| formula | symmetry | system | theory | remark | highest Γ-point phonon frequency [cm^-1] |
|---|---|---|---|---|---|
| Sn6Se5Te | C2/m | - | PBEsol | without LO-TO splitting | 134 |
| MgSbO2F | P21/m, no. 11 | +1% uniaxial strain along [001] | r2SCAN+rVV10 | without LO-TO splitting | 685 |
| CdPtSn2O6 | Cmmm, no. 65 | -1.5% uniaxial strain along [001] | r2SCAN | without LO-TO splitting | 730 |
| Rb3SeO4H | P-43m | - | r2SCAN | without LO-TO splitting | 850 |
| WMoSe4 | Cm, no. 8 | - | PET-OMAD-S+D3(BJ) (machine-learned potential) | without LO-TO splitting | 346 |
| LiCu2AsS4 | I-42m, no. 121 | - | HSE06 | without LO-TO splitting | 395 |
| SrCaS4 | P2/c | - | SevenNet-0 (machine-learned potential) | without LO-TO splitting | 468 |
| Al4P3As | R3m, no. 160 | at 4 GPa | r2SCAN | without LO-TO splitting | 487 |
| Au3Li | P4/mmm, no. 123 | on the lattice of Au3Zn | PBEsol | without LO-TO splitting | 381 |
| Ca2LaTaO6 | C2/m, no. 12 | +2.25% shear strain between [100] and [010] | r2SCAN | without LO-TO splitting | 775 |
| Al2PBi | I-42d, no. 122 | - | PET-OMAD-S (machine-learned potential) | without LO-TO splitting | 413 |
| AuZn5 | P-62m, no. 189 | at 5 GPa | r2SCAN | without LO-TO splitting | 224 |